DFT results

Formula	Symmetry	Case	Functional	Substitution energy [eV]
rhombohedral In<sub>2</sub>Zn<sub>2</sub>S<sub>5</sub>	R3m, no. 160	Se at the S position (next to 1 Zn), 1 out of 20	rVV10	0.5